Calculated properties

formula, space group, method, remark, energy of mixing from V3Ir and V3Rh in the Pm-3n structure [meV/atom]
V6IrRh, "Pm-3, #200", mBEEF, doubtful: it includes the strain energy of another functional's geometry, 0.466